With optB88-vdW//rev-vdW-DF2, we obtain for the reaction Ru(cymene)(chd)* → Ru(cymene)* + chd* on Ru(10-15) precovered with 5.9 CO per nm² (1.69 nm² cell, chd: 1,3-cyclohexadiene, cymene: p-cymene) (remark: the same calculation in rev-vdW-DF2 missed its lab check on clean surfaces' barriers; any barrier to entering the layer is left out) an ETS relative to the gas-phase reactant of -3.66 eV.
With r2SCAN, we obtain for near-interface O vacancy in Si₄O₅N₂/Si(001) (4.7 Å deep in a-Si₄O₅N₂, measured from interface 1) (remark: one site in one model; one charge is only metastable; the defect moves or rebonds away from this site; its rebonding leaves an atom further out short of a bond; the same calculation in HSE06 missed its lab check) an ε(+2/+1) − E_VBM, Si of -0.69 eV.